DFT results

third transition state in the aqueous cleavage of the Ge-Ge bond of Ge(OH)3-GeH3 (a cluster model of germanium) by HF, 3 further explicit waters, etchant at 1 mol/L, associative path; at this point: H transfer by B3LYP-D4/C-PCM → length of the Ge–Ge bond to the leaving group 4.161 Å, absolute value of the imaginary frequency 720 cm-1
HfO2:Ca (Pca2₁, 3.12% cation-site substitution, 1.56% of O sites vacant for charge balance), (111) film at 0% biaxial strain, one quasi-random Hf31CaO63 cell, uniform polarization reversal through the tetragonal structure by r2SCAN (remark: not checked against measurements) → energy barrier to polarisation reversal, ΔE_b 70.2 meV per formula unit, energy of the switched state referenced to the as-built state, dopants staying on the same sites 16.4 meV per formula unit, spontaneous polarisation along c, taken as half the switched charge 47.9 μC/cm²
hydrogenated amorphous silicon carbonitride (SiCN:H) with 21% H (modelled as Si46N32C26H28), one triplet O2 molecule by r2SCAN+rVV10 (remark: not checked against measurements; the glass is a bond-switching model; the search can miss sites where the gas takes an electron or reacts; for the intact gas, which may also react with the glass; in some cells the gas is partly an ion, which semilocal DFT favours, or some of the gas's spin passes to the glass, or another electronic state may be lower) → ΔE_sol (free gas → lowest-energy site, negative if exothermic, median over 5 cells) -0.29 eV, zero-point-corrected solution energy at the lowest-energy site (gas-phase reference, negative when bound, median over 5 cells) -0.27 eV
amorphous HfO2 film surface with an areal OH density of 6.7/nm², reaction O-H* + HfCl4 → O-HfCl3* + HCl at a full inhibitor layer of benzenethiol (bound by PhSH + OH* → C6H5S* + H2O; 4.2 per nm²), less one molecule per cell,, 1.19 nm² cell by ωB97M-V//r2SCAN+rVV10 (remark: not checked against measurements; one patch of a glass that a learned potential made) → energy of the separated products relative to the separated reactants 0.46 eV
one Ti atom on free-standing pristine graphene, at 2% biaxial tension by HSE06+rVV10 on r2SCAN+rVV10 geometries (remark: not checked against measurements; assumes that the spin changes freely) → cross-layer diffusion barrier starting at the landing site 6.91 eV
InGaZnO4 (amorphous, quench rate = 270 K/ps), O atom (neighbours Ga at 1.79 Å (which has 4 O), Zn at 1.91 Å (4 O), Zn at 1.92 Å (4 O); 2.41 Å from the defect) at interstitial H (charge 0; as H on metal; nearest metals Zn at 1.8 Å, Zn at 2.0 Å, In at 2.3 Å, Ga at 2.7 Å and Ga at 3.1 Å) by LAK on r2SCAN geometries (remark: a learned potential made the glass; this form is never the stable one in HSE06) → isotropic component of the ¹⁷O hyperfine tensor -34.2 MHz, smallest-magnitude principal value of the ¹⁷O hyperfine tensor -19.4 MHz, principal ¹⁷O hyperfine coupling constant of intermediate magnitude -19.6 MHz, largest-magnitude principal value of the ¹⁷O hyperfine tensor -63.6 MHz
interstitial O in a stack of amorphous HfO2 between TiN(001) electrodes, 3.2 Å inside the electrode from interface 1, 8.6×10¹³ per cm² by r2SCAN (remark: one site in one model) → nearest-neighbour distance of the O atom (O–Ti) 1.89 Å, Bader charge on O -1.15 e
amorphous In-Ga-Zn oxide (In:Ga:Zn = 3:2:1), O atom (bonded to 2 In and 1 Zn; 3.36 Å from the defect) at an O vacancy holding one H (charge -1; as H on metal; the missing O was bonded to 2 In and 2 Ga; nearest metals Ga at 2.0 Å, In at 2.1 Å, In at 2.2 Å, Ga at 2.2 Å and In at 3.5 Å) by LAK on r2SCAN geometries (remark: such values missed their lab check; a learned potential made the glass; metals trap two of the electrons, and in HSE06 such forms are almost never as stable as charge +1) → ¹⁷O quadrupolar coupling constant C_Q 4.48 MHz
gas-phase bond fission of MnCl3 yielding MnCl2 + Cl by PBE0-D3(BJ)//ωB97X-D3(BJ) (remark: not checked against measurements) → BDE(0 K) 1.74 eV
solid In(C10H18NO2)2Cl (C10H18NO2 has SMILES CCOCCCN=C(C)C=C(C)[O-]), molecular crystal, space group P21/c, 4 formula units per primitive cell, hypothetical packing copied from the Ga analogue by rev-vdW-DF2 (remark: this method missed its lab check on differences between like compounds; this functional's sublimation energies depend on the pseudopotentials) → sublimation energy excluding zero-point and thermal contributions 182.9 kJ mol⁻¹, heat of sublimation at 298 K (approximated as static energy − 2RT) 178.0 kJ mol⁻¹, E_coh (relative to isolated molecules at the in-crystal geometry) 194.3 kJ mol⁻¹, molecular relaxation energy (gas-phase minimum minus isolated molecule at its crystal geometry) -11.4 kJ mol⁻¹
amorphous In-Ga-Zn-O (In:Ga:Zn = 5:1:3), O atom (bonded to 3 In; 2.77 Å from the defect) at an O vacancy holding one H (charge +1; as H on metal; the missing O was bonded to 3 In and 1 Zn; nearest metals In at 2.0 Å, In at 2.2 Å, Zn at 2.2 Å, In at 2.7 Å and In at 3.5 Å) by r2SCAN (remark: such values missed their lab check; a learned potential made the glass) → ¹⁷O quadrupolar coupling constant C_Q 5.07 MHz, asymmetry η_Q of the quadrupole coupling tensor 0.09
reaction cyclo[CH2CH2CHCHCH]* → CpH* + H* on Si-terminated HfSi(210) (axes b < c < a) by optB88-vdW//rev-vdW-DF2 (remark: not checked against measurements) → reaction energy at infinite separation of the adsorbed species 0.05 eV
Se-doped GaAs (F-43m, 6.25% of As sites substituted, 1.4×10²¹ cm⁻³), periodic array of neutral dopants, at the undoped r2SCAN lattice, no spin-orbit coupling by LAK on r2SCAN geometries (remark: the same calculation in HSE06 missed its lab check) → calculated carrier-induced bandgap shift at matched electron density (undoped host, uniform neutralising background) -0.011 eV
adsorbate-free cubic-phase TaN(100) with structural distortion, surface Ta atom (bonded to 5 N, and to F of the adsorbate; 0.7 Å below the adsorbate-free surface's top heavy atom; one of 4 alike) beside reacted octafluorocyclobutane (split into C4F6 (on Ta) and 2 × F (on Ta)), coverage 0.65 per nm² by PBEsol ΔSCF on r2SCAN+rVV10 geometries (remark: its lab check passed, but had no case like this; the thin slab distorts; the surface is metastable, as it has a lower form; the slab is probably too thin, so it may be 0.4 eV off; its calibration, in a metal, may not carry over; other products may be lower) → Ta 4f7/2 core-level binding energy (CLBE, Fermi-level reference, aligned to one measured peak) 23.90 eV
Co(CH2CHCH2)(CO)3* + H* → Co(CO)3* + CH3CHCH2* on CoAl(110) (Al/Co termination) by RPBE//rev-vdW-DF2 (remark: this method puts whole depositions too far uphill) → reaction energy at infinite separation of the adsorbed species -2.39 eV
amorphous In-Zn-O with In:Zn = 5:1, In atom (bonded to 5 O at 2.07 to 2.26 Å), defect-free, quenched sample 1 by r2SCAN with semicore states (remark: such values missed their lab check, which had only other elements; a learned potential made the glass) → C_Q (e²qQ/h) of ¹¹⁵In -161 MHz
amorphous In-Ga-Zn oxide (In:Ga:Zn = 2:1:1), O atom (bonded to 3 In and 1 Zn; 3.37 Å from the defect) at an O vacancy (charge 0; the missing O was bonded to 1 In, 1 Ga and 2 Zn; nearest metals In at 1.5 Å, Ga at 1.8 Å, Zn at 1.8 Å, Zn at 2.8 Å and Ga at 3.7 Å) by HSE06 on r2SCAN geometries (remark: such values missed their lab check; a learned potential made the glass) → ¹⁷O quadrupolar coupling constant C_Q 1.97 MHz
Al2CaZn2 [No. 139] by r2SCAN + Boltzmann transport (remark: this method missed its lab check) → a-axis phonon-limited resistivity at 373 K 10.1 μΩ·cm, phonon-limited electrical resistivity along c at 373 K 13.7 μΩ·cm, ρ_ph,avg at 373 K (average over directions) 11.1 μΩ·cm
amorphous SiO2 film surface with an areal OH density of 4.1/nm², tetrakis(dimethylamido)hafnium adsorbed on a full inhibitor layer of butyltrihydroxysilane (bound by Si(nBu)(OH)3 + H* → SiC4H11O2* + H2O; 2.8 per nm²), 1.45 nm² cell, gas at 10 Pa by transition-state theory on optB88-vdW//r2SCAN+rVV10 (remark: not checked against measurements; one patch of a glass that a learned potential made; the slab has a lower form; with estimated vibrations) → log10 of the equilibrium site occupancy (fraction of sites) by the intact molecule at 250 °C, neglecting reactions -3.4
perovskite SrTiO3 with 1 substitutional Sr_Ti and 1 V_O in 8 formula units, lowest arrangement found, stress-free by LDA (remark: not checked against measurements) → energy relative to 0.875 perovskite SrTiO3 + 0.25 rock-salt SrO 358.5 meV per formula unit
4H-silicon carbide, Ti(Si), 4H polytype, charge -1, spin 1/2, on the quasi-cubic site of Si, about C1 symmetry, nucleus: Ti with 4 C at 2.02 to 2.12 Å, part of the defect and with the most spin by HSE06 (remark: not fully relaxed; sensitive to the k-mesh) → net unpaired spin inside the atomic Voronoi polyhedron 0.817 electrons, s-orbital spin population in the atom's PAW sphere 0.007 electrons, integrated p spin density inside the atomic PAW sphere 0.005 electrons, d-projected spin magnetization within the atom's PAW sphere 0.758 electrons
reaction Zr(CH3)(Cp)* → Zr(Cp)* + CH3* on Si-terminated ZrSi2(021) (axes c < a < b) by rev-vdW-DF2 → TS Zr···C distance (bond cleavage) 3.16 Å, transition-state imaginary-mode wavenumber with immobile slab atoms, sign dropped 59 cm-1, Bader charge on the adsorbate in the transition state (net) 0.25 e, zero-point energy correction to the forward activation energy 0.01 eV
gaseous SiH(OMe)3, name: trimethoxysilane by ωB97M-V//ωB97X-D3(BJ) (remark: not checked against measurements) → vertical ionization potential 10.57 eV, AIE 9.75 eV
a-HfO2/a-Al2O3 interface with a nearby oxygen vacancy, 1.9 Å into the amorphous HfO2 from interface 1, total charge 0, reaction: the O vacancy + H2 → 2 H on its cations by r2SCAN (remark: one path at one site in one model; not checked against measurements) → formation energy of the initial state from the neutral site and gas-phase H2 0.12 eV, relative energy of the transition state (zero: separated neutral site and H2 gas molecule) 0.22 eV, FS energy referenced to the separated reactants, neutral site and gas-phase H2 -1.18 eV
AlHfPt [No. 189], r2SCAN structure by PBEsol + Boltzmann transport with a constant relaxation time (remark: the same calculation in r2SCAN missed its lab check on Hall coefficients for a constant mean free path; so anisotropic that a polycrystal's value can lie far from the mean) → ordinary Hall coefficient for B ∥ a and ω_cτ ≪ 1 at 295 K (R_H < 0 for electrons) 5.85 ×10⁻¹⁰ m³/C, R_H (ordinary, B → 0, B ∥ c, T = 295 K, negative if electron-like) 11.3 ×10⁻¹⁰ m³/C, direction-averaged ordinary low-field Hall coefficient R_H at 295 K (negative for electrons) 7.68 ×10⁻¹⁰ m³/C
F occupying the oxygen site in amorphous 1:3:2 In-Ga-Zn oxide, at an O site originally bonded to Ga at 1.84 Å, Zn at 1.89 Å, In at 2.16 Å, Fermi level at the conduction band minimum, against ½F2 and ½O2 by r2SCAN (remark: a learned potential made the glass; not checked against measurements; one site in one model; may include the glass's own relaxation) → charged-state formation energy (q = +1) -0.85 eV
3C-SiC (F-43m) with As on 0.926% of the C sites (4.5×10²⁰ cm⁻³), periodic array of neutral dopants, at the undoped r2SCAN lattice, no spin-orbit coupling by TASK on r2SCAN geometries (remark: not checked against measurements) → height of the Fermi level above the conduction band bottom 0.297 eV
monoclinic gallium oxide, Si(Ga)–O(i), charge -1, on the Ga site with 4 O at 1.84 to 1.87 Å by r2SCAN (remark: such values missed their lab check) → O 1s binding energy shift relative to defect-free bulk in the initial-state approximation (single atom 0.8 Å from the defect centre) -2.17 eV, O 1s binding energy shift relative to defect-free bulk in the initial-state approximation (single atom 1.8 Å from the defect centre) -0.81 eV, initial-state O 1s BE shift vs. pristine bulk (one atom at 1.9 Å from the defect center, lower-valued of 2 distinct environments there) -0.57 eV, initial-state O 1s core-level shift (CLS, binding-energy scale) from pristine bulk for one atom in the shell 1.9 Å from the defect center, higher in value of the shell's 2 site classes -0.40 eV, O 1s binding energy shift relative to defect-free bulk in the initial-state approximation (single atom 2.6 Å from the defect centre) -0.24 eV, O 1s binding energy shift relative to defect-free bulk in the initial-state approximation (single atom 2.9 Å from the defect centre) -1.13 eV
gas-phase OH elimination from Ta(OH)4⁻ yielding Ta(OH)3⁻ by ωB97M-V//ωB97X-D3(BJ) (remark: not checked against measurements) → E_diss at 0 K 5.23 eV
gaseous Sr(O2CH)⁺, singlet, cation of: (formato)strontium by ωB97X-D3(BJ) → zero-point energy 0.635 eV, lowest vibrational frequency in the harmonic approximation 224 cm-1, maximum harmonic vibrational wavenumber 3110 cm-1
bare NiSi(010), in the setting Pnma, whose b is the shortest axis, C atom (bonded to H, N and C) of intact adsorbed pyridine, coverage 0.89 per nm² by r2SCAN ΔSCF on r2SCAN+rVV10 geometries (remark: not checked against measurements; the thin slab distorts; the surface is metastable, as it has a lower form) → core-level C 1s binding-energy shift (relative to C bonded to H, N and C in gaseous pyridine, after adding the adsorbate-free surface's work function) -1.55 eV, initial-state part of the C 1s shift (relative to C bonded to H, N and C in gaseous pyridine, after adding the adsorbate-free surface's work function) 1.90 eV, final-state (screening) part of the C 1s shift (relative to C bonded to H, N and C in gaseous pyridine, after adding the adsorbate-free surface's work function) -3.45 eV
diamond cubic silicon, Zn(Si)–Fe(i), net spin 4 μB at charge 0 and 3 μB at charge -1 by HISS (remark: such values missed their lab check) → classical (Franck-Condon) emission energy for radiative electron capture at charge 0 0.37 eV, optical ionization energy (vertical) for electron detrapping from charge -1 0.58 eV, photon energy of vertical emission on hole capture at charge -1, if radiative 0.84 eV, vertical optical ionization energy, hole to the valence band, initial charge state 0 1.05 eV